Simulation summary

## ordered AsSbSe0.5Te0.5S2, freestanding sheet
DFT-PBEsol results
enthalpy of mixing from the two-dimensional end members As2Sb2SeTe5 and As2Sb2SeS5 of the same structure type: 33.06 meV atom⁻¹

## ordered AsSbSe0.5Te2S0.5, freestanding sheet
DFT-PBEsol results
enthalpy of mixing from the two-dimensional end members As2Sb2SeTe5 and As2Sb2SeS5 of the same structure type: 13.45 meV atom⁻¹

## ordered AsSbSe0.5TeS1.5, freestanding sheet
revPBE results
remark: doubtful: it includes the strain energy of another functional's geometry
enthalpy of mixing from the two-dimensional end members As2Sb2SeTe5 and As2Sb2SeS5 of the same structure type: 42.48 meV atom⁻¹